Compound  System  Method  Net spin on the atom (in its Voronoi cell) [electrons]
zincite (ZnO)  nearest-neighbor Cu_Zn–Mg_Zn pair, charge +1, spin 1, about C1 symmetry, nucleus: Cu with 4 O at 1.89 to 1.90 Å, part of the defect and with the most spin  DD-PBE0 on HSE06 geometries  0.996